We ran DFT-PBE on the (100) surface of monoclinic Ga₂O₃ (slab thickness = 11.9 Å) (remark: doubtful: it includes the strain energy of another functional's geometry) and found that its specific surface energy is 0.40 J/m2.